First-principles data

At the GFN1-xTB (tight binding) level, the P<sub>Si</sub> defect (site 5 of 7) in Si<sub>7</sub>C (space group Pm) (3.57% P-doped) shows a density of states within about 0.4 eV of the Fermi energy of 0.229 states/eV per atom.
At the LDA (VWN) level, ZrPd<sub>2</sub>In(110) (space group P4/mmm) (4.8 Å slab) shows a density of states within about 0.2 eV of the Fermi energy of 0.891 states/eV per atom.